Calculated properties

Task: estimate the DFT (PBEsol) result for the (0001) surface of CuMg4Mo6N12 in #149.
Answer: surface energy 1.49 J/m^2

Task: estimate the r2SCAN meta-GGA result for the (100) surface of AsCd in #61.
Answer: ionization potential 4.98 eV

Task: estimate the r2SCAN meta-GGA result for GaSiW in #2 (spin polarisation off).
Answer: crystal density 10.92 g/cm³, cohesive energy 5.29 eV per atom and electronic DOS g(EF) 0.332 per eV per atom

Task: estimate the r2SCAN+rVV10 result for Co3NbP2 in #11.
Answer: E_f -0.67 eV per atom